Computed values

r2SCAN on HSE06 geometries predicts that a pair made of Si-site Zr and an O self-interstitial (Zr$_{Si}$–O$_{i}$) in alpha-quartz SiO$_2$ (P3$_2$21) (charge +1, spin 1/2, about C1 symmetry, nucleus: Si with 4 O at 1.59 to 1.71 Å, 2.52 Å from the atom with the most spin) (remark: the isotropic part lacks core polarization) has an isotropic ²⁹Si hyperfine parameter A$_{iso}$ of 10.2 MHz and an axial component b of the ²⁹Si hyperfine tensor (A∥ = a + 2b) of -1.46 MHz. PBEsol on HSE06 geometries gives Si-site Nb (Nb$_{Si}$) in 4H-SiC (P6$_3$mc) (4H polytype, charge -1, spin 1, on the quasi-cubic site of Si, about C3v symmetry, nucleus: Si with 4 C at 1.83 to 1.90 Å, 3.13 Å from the atom with the most spin, mean of 6 alike) (remark: the isotropic part lacks core polarization) an isotropic ²⁹Si hyperfine parameter A$_{iso}$ of -24.6 MHz and an axial component b of the ²⁹Si hyperfine tensor (A∥ = a + 2b) of -1.02 MHz. DD-PBE0 on HSE06 geometries predicts that Si-site P (P$_{Si}$) in zircon-type ZrSiO$_4$ (charge 0, spin 1/2, about Cs symmetry, nucleus: Si with 4 O at 1.61 to 1.63 Å, 3.67 Å from the atom with the most spin, mean of 2 alike) (remark: this charge is never the stable one; the isotropic part lacks core polarization) has an isotropic ²⁹Si hyperfine parameter A$_{iso}$ of -0.04 MHz and an axial component b of the ²⁹Si hyperfine tensor (A∥ = a + 2b) of -0.56 MHz. PBEsol on HSE06 geometries gives a pair made of a substitutional Au atom and a substitutional Te atom (Au$_{Si}$–Te$_{Si}$) in Si (charge 0, spin 1/2, about Cs symmetry, nucleus: Si with 4 Si at 2.32 to 2.36 Å, 3.84 Å from the atom with the most spin, mean of 2 alike) (remark: the isotropic part lacks core polarization) an isotropic ²⁹Si hyperfine parameter A$_{iso}$ of -20.1 MHz and an axial component b of the ²⁹Si hyperfine tensor (A∥ = a + 2b) of -2.49 MHz.